GaSn4Te5 in Immm, #71 | r2SCAN+rVV10 | 5s orbital population per Te atom (occupied states) 1.8 | barycentre of the filled part of the Te 5s band referenced to the Fermi energy -11.38 eV | 5p orbital population per Te atom (occupied states) 4.2 | barycentre of the filled part of the Te 5p band referenced to the Fermi energy -2.94 eV